double perovskite MoCaSr₂O₆(101̄) surface by r2SCAN meta-GGA -> specific surface energy 1.1 J/m²
InSmBa₂Se₅ (space group Cmc2₁, orthorhombic) by HSE06 hybrid DFT (remark: 4f levels left out) -> calculated smallest valence-to-conduction band separation at the same k-point 1.97 eV, calculated E_g (with SOC) 1.87 eV
Sr₂GeO₄ (space group P2₁/c, monoclinic) by TASK -> calculated electronic band gap 6.0 eV
Zr₃Sc₂N₄ (space group C2/m, monoclinic) by isotropic Eliashberg theory in r²SCAN -> superconducting critical temperature T_c (isotropic Migdal–Eliashberg, r2SCAN) 2.5 K
ordered Hg₀.₅Zn₀.₅Se₀.₅S₀.₅ (space group R3m, rhombohedral) by HSE06 hybrid DFT -> calculated electronic band gap 1.2 eV
HgCd3Se4 (space group P-43m) by HSE06 with spin-orbit coupling -> calculated electronic band gap 0.9 eV
Ag₃MgLi(101̄) surface (space group P2₁/m, monoclinic) by r2SCAN meta-GGA -> specific surface energy 0.9 J/m²
Ga₂BaSiSe₆ (space group P1, triclinic) by r2SCAN meta-GGA -> max. principal κ_L (300 K, BTE, r2SCAN) 0.77 W m-1 K-1
ordered In₀.₅Ga₁.₅O₃ (space group P1̄, triclinic) by the Bethe-Salpeter equation (on r²SCAN's bands) -> BSE-calculated electron–hole binding energy of the lowest-lying spin-singlet exciton 0.240 eV, ΔE_ST 16.5 meV, lowest bright exciton oscillator strength for optimally polarised light 0.8 per nm³, total oscillator strength of the lowest bright exciton 0.26 per nm³, splitting between the lowest singlet and the first non-dark singlet 0.000 meV, energy separation from S_1 to the first bright excitonic state 0.000 meV
MnVP₄O₁₄ (space group P1, triclinic) by r²SCAN+U -> shear modulus G 40 GPa, E-modulus 98 GPa
Mn3Rh13 (space group Im-3m) by r2SCAN meta-GGA -> ρ 11.34 g/cc, signed distance to the hull of all other phases (positive above) 13 meV/atom, atomisation energy per atom 5.19 eV per atom, Fermi-level density of states 1.05 per eV per atom
NdPdBi (space group F-43m) by r2SCAN meta-GGA -> κ_ph,a (300 K, r2SCAN BTE) 4.74 W m-1 K-1, BTE-calculated b-direction phonon thermal conductivity κ_ph at room temperature in r2SCAN 4.74 W m-1 K-1, lattice thermal conductivity along [001] at room temperature obtained by solving the BTE with r2SCAN force constants 4.74 W m-1 K-1, phonon MFP at 50% of cumulative κ_L at room temperature from the Boltzmann transport equation with r2SCAN 28.0 nm, lattice contribution to the thermal conductivity at room temperature (directional average, single isotope per element, r2SCAN + BTE) 4.80 W m-1 K-1, four-phonon contribution to the total scattering rate of heat-carrying phonons at room temperature (BTE, r2SCAN) 9.7 %
FeCa₂O₄ (space group Cmce, orthorhombic) by r2SCAN meta-GGA (remark: the magnetic order is undecided) -> largest local moment 3.04 μ_B, magnetization 0.53 T, Fermi-level spin polarization magnitude 32 %, lowest energy among non-FM spin configurations, referenced to FM 1 meV per magnetic atom
VTa₅(151) surface (space group Cmmm, orthorhombic) by r2SCAN meta-GGA -> specific surface energy 2.8 J/m²
TiCu₃Te₄ (space group P4̄3m, cubic) by r²SCAN+rVV10 -> net spin moment 0.0 μB per atom
Cu₃GeS₄ (space group I4̄2m, tetragonal) by r2SCAN meta-GGA -> E_form -0.4 eV per atom
In₂Y₂Se₅(011̄3) surface (space group P3m1, trigonal) by r²SCAN+rVV10 (remark: may be polar) -> specific surface energy 0.6 J/m²
SnBi₂Se₄ (space group R3̄m, rhombohedral) by HSE06 with spin-orbit coupling, spins along c -> signed inversion gap at the HSE06 level (positive if normal, negative if inverted) -0.03 eV, HSE06+SOC band gap 0.03 eV
W₂AgYO₈ (space group C2/m, monoclinic) by an independent-particle absorption spectrum (r²SCAN, shifted to HSE06's gap) -> calculated blueshift of the optical absorption onset from the electronic band gap 0.19 eV, birefringence Δn at 589 nm 0.051, RI at 589 nm 2.17
CdPo (space group F4̄3m, cubic) by HSE06 hybrid DFT -> calculated smallest valence-to-conduction band separation at the same k-point 0.14 eV, calculated E_g (with SOC) 0.00 eV
double perovskite Ba2NiMoO6 (space group Fm-3m) by r²SCAN+U with the gap of HSE06, with independent particles -> film extinction coefficient at 193 nm 0.35, thin-film refractive index (n) at λ = 193 nm 1.36
Ga₂CuAsTe₂ (space group I4̄m2, tetragonal) by TASK -> TASK-calculated energy separation between the lowest direct gap and the fundamental gap 0.00 eV
SmRbS₂ (space group R3̄m, rhombohedral) by HSE06 hybrid DFT (remark: 4f levels left out) -> calculated smallest valence-to-conduction band separation at the same k-point 3.75 eV, calculated E_g (with SOC) 3.11 eV
ScB₃O₆(031) surface (space group Ibam, orthorhombic) by r2SCAN meta-GGA -> specific surface energy 0.8 J/m²